Simulation summary

According to RPBE-D3(0) on r2SCAN+rVV10 geometries, one CO molecule on free-standing pristine graphene (remark: r2SCAN+rVV10 missed its lab check on the few such cases measured) has an energy of physisorption (negative if energetically favourable) of -0.127 eV.

At the r2SCAN+rVV10 level, the reaction GaCl(g) → GaCl* (adsorption of a growth species) on GaN(0001) surface with hydrogen adatoms (H adatoms at 0.75 per surface atom, 1.05 nm² cell) (remark: not checked against measurements) shows an energy change on adsorption ΔE of -1.85 eV.

At the HSE06-D3(BJ) on r2SCAN+rVV10 geometries level, an isolated CO2 molecule on a freestanding monolayer of hexagonal BN with a four-atom nanopore (one nitrogen atom and its three neighbors missing) whose 6 rim atoms are replaced by oxygen (remark: r2SCAN+rVV10 missed its lab check on the few such cases measured) shows an energy of physisorption (negative if energetically favourable) of -0.203 eV and an energy in the potential well inside the pore with respect to the isolated gas species of 0.141 eV.

At the HSE06-D3(BJ) on r2SCAN+rVV10 geometries level, a pristine freestanding hexagonal SiO2 bilayer with one Cl2 molecule on it (remark: r2SCAN+rVV10 missed its lab check on the few such cases measured) shows an energy of physisorption (negative if energetically favourable) of -0.232 eV and an energy in the potential well inside the pore with respect to the isolated gas species of 1.03 eV.